According to rev-vdW-DF2, the dissociation of adsorbed N₂O into adsorbed N₂ and O on CO-precovered Ir(111) (7.8 CO per nm²) (1.03 nm² surface supercell) has a N-O separation at the saddle point for the dissociating bond of 1.55 angstrom, a magnitude of the imaginary vibrational wavenumber at the saddle point, slab kept rigid of 462 cm⁻¹, a net atomic Bader charges summed over the adsorbate in the transition state of -0.76 e and a zero-point energy correction to the forward activation energy of -0.03 eV. According to PBE0-D3(BJ)//ωB97X-D3(BJ), gaseous Sb(NHMe)3 (name: tris(methylamido)antimony) (remark: not checked against measurements; the ion is at best metastable) has an EA (adiabatic) of -0.32 eV and a vertical detachment energy of the anion of 0.79 eV. According to PBEsol on r²SCAN geometries, Ta migration by the vacancy mechanism in OsAl in Pm-3m (on Al's site, paired with a vacancy of Al) (remark: not checked against measurements; in the lowest pair an atom of Os has filled the Al vacancy and left its own site empty) has a binding energy of the solute–vacancy pair (positive values mean binding) of 0.02 eV. At the LAK on r²SCAN geometries level, an In atom (with a share of the trapped electrons; neighbours O at 2.19, 2.20, 2.21 and 2.21 Å; nearest metal Zn at 2.62 Å; 3.95 Å from the defect) at interstitial H (charge -1; as a hydroxyl; nearest metals Zn at 2.5 Å, In at 2.6 Å, In at 2.6 Å, Zn at 2.7 Å and In at 2.9 Å) in a-InZnO (In:Zn = 2:1) (remark: such values missed their lab check, which had only other elements; a learned potential made the glass; it may ionize in a larger cell; metals trap two of the electrons, and in HSE06 such forms are almost never as stable as charge +1; includes a lasting rearrangement of the glass) shows a ¹¹⁵In quadrupolar coupling constant C_Q of -111 MHz and a quadrupolar asymmetry of 0.24. At the r²SCAN+rVV10 level, the band of the Al-O stretch of OH bonded to two Al (mixed with the symmetric Mo-F stretch of F bonded to Mo; 3 modes per cell) at the reacting site after the step O-H* + MoF6 → O-MoF5* + HF on hydroxylated α-Al₂O₃(0001) slab bearing 15.3 bridging OH per square nanometer of surface (1.4 nm² supercell) (remark: not checked against measurements; the product may have lower forms; less sure, as it couples to atoms that were held) shows an IR intensity per cell from the dynamic dipole normal to the surface of 62 km/mol. According to r²SCAN molecular dynamics, the C recoil in carborundum in P6₃mc (primary knock-on atom with 4 bonds to Si on one of the crystallographically distinct 4H sites, supercell of 192 atoms at 0 K, launched in the [-1 0.52 0.48 0.73] direction, 45° from head-on to a bonded atom, along a line missing the silicon atom 4.3 Å ahead by 0.9 Å) (remark: not checked against measurements) has a displacement threshold energy Ed for creating a stable defect of any kind of 26.0 eV and a displacement threshold energy Ed for creating a Frenkel pair of any atom of 26.0 eV. At the r²SCAN-D4/SMD//B3LYP-D4 level, the reaction Br₂ + Ge(OH)₂(GeH₃)₂ → GeH₃Br + GeBr(OH)₂(GeH₃) in aqueous solution (undissociated species, c = 1 mol/L, pure H2O as implicit solvent only) (remark: checked against only a few measurements) shows a ΔG at 25 °C of -254.6 kJ mol⁻¹. At the r²SCAN+rVV10//rev-vdW-DF2 level, Ru(CO)₅ adsorbed on the Ru(0001) surface precovered with 7.5 × 10^14 H atoms/cm² (1.59 nm² surface supercell) (remark: the same calculation in rev-vdW-DF2 missed its lab check on clean surfaces; a ligand is bound by another atom than usual; it may split as it lands; an adsorbed state may be short-lived) shows an adsorption energy penalty vs. the clean surface (positive = weaker binding) of 0.23 eV. According to DFT-r2SCAN, an O atom (bonded to 2 In and 2 Zn; 3.42 Å from the defect) at an O vacancy (charge 0; the missing O was bonded to 1 In, 1 Ga and 1 Zn; nearest metals Ga at 1.4 Å, Zn at 1.6 Å, In at 2.1 Å, Zn at 3.3 Å and Zn at 3.4 Å) in amorphous In-Ga-Zn oxide (In:Ga:Zn = 5:1:3) (remark: not checked against measurements; a learned potential made the glass; with the core hole its sign may differ) has an initial-state O 1s binding energy relative to the average for oxygen in the defect-free film of -0.36 eV and an initial-state ΔBE(O 1s) vs. the same atom without the defect of -0.05 eV. According to rev-vdW-DF2, the reaction Zr(cyclo[CCHCHCHCH])(N(CH3)2)3* → Zr(N(CH3)2)3* + cyclo[CCHCHCHCH]* on Al-terminated D023-ZrAl3(110) (remark: this method missed its lab check) has an activation energy from the adsorbed reactant of 0.70 eV. At the ωB97M-V//r²SCAN+rVV10 level, the ligand transfer F* + SiHCl(CH3)2 → Cl* + SiHF(CH3)2, which hands Cl to a top Zn atom (originally bonded to 4 F and 1 O) on fluorinated wurtzite ZnO(101̄0) with 11.9 F/nm² (surface unit cell of 1.34 nm²) (remark: not checked against measurements; the surface is metastable, as it has a lower form) shows an energy of the most strongly bound state found relative to the separated reactants of -1.62 eV and a reaction energy from the most strongly bound state found to the separated products of 0.71 eV. At the DFT-r2SCAN level, the Si→Cl substitution at the coincident-site-lattice interface of C54 TiSi₂(001) and body-centered cubic Ta(110) (1.18 nm²/solute atom, surface cells 6:15, twist θ = 10.7°, ε(Ta) = 1.6% and 0.2%, a < b < c) (remark: this method missed its lab check; an idealized interface, with no sites tried inside the Ta; the conductor would break within itself first) shows a solute-induced change in the work of separation per solute atom in the Rice-Wang model, solute on the TiSi₂ side after fracture (negative = embrittling) of -2.46 eV and a segregation-induced change in W_sep per unit area (solute staying on the TiSi₂ fracture surface) of -0.33 J m-2. According to PBEsol on HSE06 geometries, an Y atom occupying a Hf lattice site adjacent to a Mg atom occupying a Hf lattice site (YHf–MgHf) in ordered Hf₀.₅Zr₀.₅O₂ in Pc (polar orthorhombic phase, Hf and Zr in alternate (001) planes, charge 0, spin 1/2, about C1 symmetry, nucleus: Zr with 7 O at 2.06 to 2.27 Å, 2.1 Å from the atom with the most spin) (remark: a lower, rearranged state exists; the isotropic part is numerically unsure by about 3 MHz; the isotropic part lacks core polarization) has a ⁹¹Zr isotropic hyperfine coupling constant of 7.33 MHz. At the r²SCAN ΔSCF on r²SCAN+rVV10 geometries level, a surface Si atom (bonded to 3 Co and 3 Si, and to C of the adsorbate; 0.1 Å below the adsorbate-free surface's top heavy atom) beside intact adsorbed NiCp2 on pristine CoSi₂(111) terminated by a complete Si–Co–Si triple layer (adsorbate coverage of 0.91 per nm²) (remark: its lab check passed, but had no case like this; partly dissociated, with a bond stretched by over 18%) shows a Si 2p3/2 BE (vs. EF, one-point calibration to experiment) of 99.27 eV, a Si 2p3/2 relative binding energy (substrate line set to zero) of -0.12 eV, an initial-state contribution to the substrate-referenced silicon 2p3/2 binding-energy shift of -0.04 eV and a Si 2p3/2 final-state shift vs. the substrate line of -0.08 eV. At the RPBE-D3//r²SCAN+rVV10 level, SiMe3Cl adsorbed on α-cristobalite SiO2(101) with 4.9 NH2 per nm² (adsorbed without dissociation, 0.61/nm²) (remark: not checked against measurements; the surface is metastable, as it has a lower form) shows an adsorption energy (negative if bound) of -0.50 eV. At the harmonic transition-state theory on optB88-vdW//rev-vdW-DF2 level, the reaction Ru(chd)(CO)3* → Ru(CO)3* + chd* on Al-terminated RuAl(100) precovered with 6.2 CH3 per nm² (1.61 nm² cell, chd: 1,3-cyclohexadiene) (remark: the same calculation in rev-vdW-DF2 missed its lab check on clean surfaces' barriers; DFT didn't follow the whole path; may be too fast, as any rise to the separated fragments isn't counted) shows a log10 of the forward rate constant in s⁻¹ at 200 °C of 3.2, a log10 of the forward rate constant in s⁻¹ at 300 °C of 4.8, a log10 of the forward rate constant in s⁻¹ at 400 °C of 6.0 and a common logarithm of the reaction probability per surface collision from the gas phase at 300 °C, layer blocking not included of -6.4. At the r²SCAN on HSE06 geometries level, B on Si's site next to interstitial H in HfSiO4 in I41/amd (charge -1, spin 1/2, about C1 symmetry, nucleus: O with 1 Si at 1.65 Å and 2 Hf at 2.10 to 2.12 Å, 2.61 Å from the atom with the most spin) (remark: this charge is never the stable one; in a test radical the isotropic part was over 25% off the all-electron value) shows a ¹⁷O A_iso of -66.9 MHz and an anisotropic ¹⁷O hyperfine coupling constant b (A∥ = a + 2b) of -8.17 MHz. At the rev-vdW-DF2 level, the reaction RuF5* + Si* → RuF4* + SiF* on Ru/Si-terminated CsCl-type RuSi(110) precovered with 14.4 Si per nm² (0.97 nm² surface supercell) (remark: this method missed its lab check on clean surfaces' barriers; an adsorbed state may be short-lived; it may split as it lands; the surface itself rearranges; the barrier may be far too high, as the path may not begin at the reactant's lowest pose; the path may rise further; only an estimate, as no saddle converged) shows an ETS − EIS, with the reactants adsorbed separately as the initial state of 1.40 eV. According to HSE06 on r²SCAN geometries, the 108 O atoms in amorphous Ga2O3 (defect-free, quenched sample 8) (remark: such values missed their lab check; a learned potential made the glass) has a mean absolute ¹⁷O NQCC (C_Q) over all O nuclei of 5.33 MHz, a mean abs(C_Q) of ¹⁷O (102 sites, O–metal CN = 3) of 5.43 MHz and a mean abs(C_Q) of ¹⁷O (5 sites, O–metal CN = 4) of 3.08 MHz. At the DFT-r2SCAN level, an O atom (neighbours Zn at 1.90 Å (which has 3 O), Zn at 1.97 Å (4 O), Zn at 2.02 Å (4 O), Zn at 2.05 Å (4 O); 2.74 Å from the defect) at an O vacancy (charge +2; the missing O was bonded to 1 Ga and 3 Zn; nearest metals Zn at 2.3 Å, Zn at 2.5 Å, Zn at 2.6 Å, Ga at 2.8 Å and Zn at 3.2 Å) in amorphous In-Ga-Zn oxide (In:Ga:Zn = 1:3:6) (remark: such values missed their lab check; a learned potential made the glass; includes a lasting rearrangement of the glass) shows a ¹⁷O C_Q of 3.64 MHz and a quadrupolar asymmetry of 0.24. At the DFT-r2SCAN level, a (011̄2) slab of scandium in P6₃/mmc (outermost Sc atom of a relaxed 1×1 slab, thickness 15.4 Å, interlayer spacing 1.29 Å at the cleavage plane) (remark: a lower, probably false magnetic state was set aside) shows an atomic displacement along the outward surface normal from the bulk-truncated position of -0.19 angstrom, a lateral atomic relaxation from the bulk-truncated position of 0.21 angstrom and a minimum Sc-Sc distance of 3.103 angstrom. According to TASK, Ga-on-As substitution close to the interface of a pseudomorphic In₀.₅Ga₀.₅As layer on InP(001) (6.7 Å from interface 1 on the In₀.₅Ga₀.₅As side, at a site with 2 Ga and 2 In nearest neighbours) (remark: one site in one model; the same calculation in HSE06 missed its lab check) has a defect effective U parameter centered on charge state -1 of 0.39 eV. According to HISS, C on Ga's site with added H near the interface of Al2O3 on GaN(0001) (interface 1 (Al₂O₃ on Ga-polar GaN(0001)), 1.3 Å into the GaN) (remark: one site in one model; includes a wider rearrangement of the stack; the passivant doesn't stay bonded at the defect; not checked against measurements) has an Eb(H) at constant q = -2 (vs. free H atom, Eb > 0 means bound) of 4.06 eV and a binding energy relative to an isolated H atom with the Fermi level at the conduction band minimum of GaN (positive = bound) of 3.36 eV. According to r²SCAN-D4/SMD//B3LYP-D4, the aqueous-phase breaking of the Si-H bond of SiH₂(OH)-H by the F⁻ ion (3 extra explicit H2O, [etchant] = 1 M, associative pathway) (remark: this method missed its lab check; the change with temperature is unreliable) has a common logarithm of the transition-state theory (TST) rate per bond per second in 1 molar etchant at 80 °C of 0.3.